{"formula": "a-InGaZnO4 (cooling rate 270 K/ps)", "case": "H atom (neighbours In at 1.88 Å (which has 5 O), Ga at 2.08 Å (3 O), In at 2.32 Å (3 O); nearest O at 2.72 and 2.74 Å) at an O vacancy holding one H (charge 0; as H on metal; the missing O was bonded to 2 In and 1 Ga; nearest metals In at 2.0 Å, In at 2.1 Å, Ga at 2.2 Å, Ga at 3.4 Å and In at 3.5 Å)", "xc": "LAK on r2SCAN geometries", "remark": "a learned potential made the glass; the structure isn't a minimum in HSE06; this form is never the stable one in HSE06", "s-like net spin within the atom's PAW radius [electrons]": 0.041}
{"formula": "amorphous ternary oxide containing gallium and zinc in a mole ratio of 5 to 1", "case": "Zn atom (neighbours O at 1.97, 1.98, 1.99, 2.20 and 2.33 Å; nearest metal Ga at 2.90 Å; 4.15 Å from the defect) at an O vacancy with one H 2.5 Å away (charge 0; as H on metal; the missing O was bonded to 2 Ga and 1 Zn; the metals nearest to the vacant site are Ga at 1.7 Å, Ga at 1.8 Å, Zn at 2.4 Å, Ga at 2.9 Å and Ga at 3.1 Å)", "xc": "LAK on r2SCAN geometries", "remark": "a learned potential made the glass; this form is never the stable one in HSE06", "s-like net spin within the atom's PAW radius [electrons]": 0.002, "atomic p spin population (PAW sphere) [electrons]": 0.002, "net spin of d character in the atom's projector augmented-wave sphere [electrons]": 0.002}
{"formula": "amorphous ternary oxide containing indium and zinc in a mole ratio of 1 to 3", "case": "Zn atom (neighbours O at 1.96, 1.99 and 2.04 Å; nearest metal Zn at 2.79 Å; 5.29 Å from the defect) with the most spin in its sphere at an O vacancy holding one H (charge 0; as H on metal; the missing O was bonded to 4 Zn; nearest metals Zn at 1.9 Å, Zn at 2.1 Å, Zn at 2.1 Å, Zn at 2.7 Å and Zn at 3.3 Å)", "xc": "HSE06 on r2SCAN geometries", "remark": "a learned potential made the glass; the structure isn't a minimum in HSE06; it may ionize in a larger cell; this form is never the stable one in HSE06", "s-like net spin within the atom's PAW radius [electrons]": 0.098, "atomic p spin population (PAW sphere) [electrons]": 0.065, "net spin of d character in the atom's projector augmented-wave sphere [electrons]": -0.005}
{"formula": "amorphous multicomponent oxide with In, Ga and Zn cations in a mole ratio of 2:3:1", "case": "O atom (neighbours Zn at 2.01 Å (which has 5 O), In at 2.15 Å (6 O), In at 2.22 Å (4 O), In at 2.28 Å (6 O); 3.53 Å from the defect) at an O vacancy holding one H (charge 0; as H on metal; the missing O was bonded to 1 In, 1 Ga and 1 Zn; nearest metals Ga at 1.9 Å, Zn at 2.0 Å, In at 2.1 Å, In at 3.2 Å and In at 3.2 Å)", "xc": "LAK on r2SCAN geometries", "remark": "a learned potential made the glass; it may ionize in a larger cell; this form is never the stable one in HSE06", "s-like net spin within the atom's PAW radius [electrons]": 0.011, "atomic p spin population (PAW sphere) [electrons]": 0.060}
{"formula": "amorphous ternary oxide containing indium and gallium in a mole ratio of 1 to 2", "case": "In atom (neighbours O at 2.16, 2.17, 2.22, 2.22, 2.26 and 2.28 Å; nearest metal Ga at 3.10 Å; 5.88 Å from the defect) at an O vacancy holding one H (charge 0; as H on metal; the missing O was bonded to 4 In; nearest metals In at 2.0 Å, In at 2.3 Å, In at 2.4 Å, Ga at 3.4 Å and Ga at 3.6 Å)", "xc": "r2SCAN", "remark": "a learned potential made the glass; it may ionize in a larger cell; this form is never the stable one in HSE06", "s-like net spin within the atom's PAW radius [electrons]": 0.008, "atomic p spin population (PAW sphere) [electrons]": 0.001, "net spin of d character in the atom's projector augmented-wave sphere [electrons]": 0.000}
{"formula": "amorphous multicomponent oxide with In, Ga and Zn cations in a mole ratio of 1:2:1", "case": "In atom (neighbours O at 2.08, 2.20, 2.23 and 2.31 Å; nearest metal Ga at 2.91 Å; 1.47 Å from the defect) with the most spin in its sphere at an O vacancy with one H 3.8 Å away (charge 0; as H on metal; the missing O was bonded to 1 In and 2 Ga; the metals nearest to the vacant site are In at 1.5 Å, Ga at 1.8 Å, Zn at 2.3 Å, Ga at 2.8 Å and Zn at 3.7 Å)", "xc": "r2SCAN", "remark": "a learned potential made the glass; this form is never the stable one in HSE06", "s-like net spin within the atom's PAW radius [electrons]": 0.098, "atomic p spin population (PAW sphere) [electrons]": 0.074, "net spin of d character in the atom's projector augmented-wave sphere [electrons]": 0.007}
{"formula": "amorphous Ga-Zn oxide (Ga:Zn = 1:2)", "case": "Zn atom (neighbours O at 1.96, 2.06, 2.09 and 2.23 Å; nearest metal Zn at 2.72 Å; 5.21 Å from the defect) at an O vacancy holding one H (charge 0; as H on metal; the missing O was bonded to 2 Ga and 1 Zn; nearest metals Zn at 1.6 Å, Ga at 2.0 Å, Ga at 2.6 Å, Ga at 3.2 Å and Zn at 3.2 Å)", "xc": "LAK on r2SCAN geometries", "remark": "a learned potential made the glass; it may ionize in a larger cell; this form is never the stable one in HSE06", "s-like net spin within the atom's PAW radius [electrons]": 0.032, "atomic p spin population (PAW sphere) [electrons]": 0.040, "net spin of d character in the atom's projector augmented-wave sphere [electrons]": 0.019}